First-principles data

Formula	Space group	System	Functional	Remark	Result
NiTeS	P3m1, #156	free-standing 2D crystal, 4 layers	rVV10	-	density of states N(E) averaged over approximately E_F ± 0.2 eV 0.503 states/eV per atom
MgPb2S2Se	I4/mmm, #139	neutral Mg vacancy (V_Mg), 30-atom cell, from the pure elements	PET-OMat-S (machine-learned potential)	-	ΔE_f 3.18 eV
K2InBiBr6	R3, #146	Sb incorporated on the Bi sublattice (Sb_Bi), 1 in 4	evGW0@PBEsol	-	theoretical widest DOS gap near the Fermi level E_F 2.955 eV; theoretical occupied-unoccupied gap 2.955 eV
CdHg2SeO6	P-1, #2	N incorporated on the O sublattice (N_O) (site 1 of 6), 1 in 24	PBEsol+D3	-	theoretical occupied-unoccupied gap 0.395 eV
Ti2Ge	P4/nmm, #129	(001) surface plane, 14.2 Å film	HSEsol	-	WF 3.75 eV
Fr2Na3I5	C2/m, #12	-	PBEsol	-	bulk elastic modulus 13 GPa
Ga3Al5As4Sb4	R3m	S substituting for Sb (site 4 of 4), 1 in 12	r2SCAN+rVV10	-	theoretical occupied-unoccupied gap 0.000 eV
Mo3Co3Al2	R32	-	N12	-	density of states N(E) averaged over approximately E_F ± 0.4 eV 0.932 states/eV per atom
Pd2ZnIn	Fm-3m	neutral Zn vacancy, 32-atom cell	r2SCAN	-	mean radial shift ⟨Δr⟩ of the defect's first neighbours (negative if inward) 0.057 Å; maximum atomic displacement in the host lattice 0.069 Å
CdHgZn2Se4	P1, #1	neutral Hg vacancy (V_Hg), 32-atom cell, from the pure elements	rMS-RPBEl	doubtful: it includes the strain energy of another functional's geometry	ΔE_f 1.84 eV
Hf2NbVN4	Cm	(010) surface, 4.7 Å film	r2SCAN	-	⟨d_NN⟩ 2.058 Å; slab thickness between the outermost nuclei 3.133 Å; minimum interatomic distance 1.851 Å
Ti3VN4	Cmmm, #65	neutral antisite vanadium on the Ti sublattice (site 1 of 2), 32-atom cell, from the pure elements	LDA	doubtful: it includes the strain energy of another functional's geometry	ΔE_f 1.72 eV
HfAgCuIn	F-43m	(110) surface, 13.8 Å film	r2SCAN+SOC	doubtful: it includes the strain energy of another functional's geometry	surface energy γ 1.29 J/m²
La6AuAg2	P-3m1, #164	(10-10) surface plane, 9.4 Å film	PBEsol	-	WF 3.00 eV
Ga4AsP2Bi	P-42m, #111	-	PET-OMat-S+D3(BJ) (machine-learned potential)	-	volume per atom 23.6 Å³/atom
Ba2Au7Bi	P-4m2, #115	Pb incorporated on the Bi sublattice (Pb_Bi), 1 in 4	PBEsol	-	substitution energy 0.17 eV